Crystal  Symmetry  Method  Result
ordered Sn0.5Si0.5O2  P-421m  PBE0@PBE  calculated smallest direct gap 4.749 eV
HfZr2N3  I4/mmm  PET-MAD-S 1.6 (machine-learned potential)  bulk modulus 213 GPa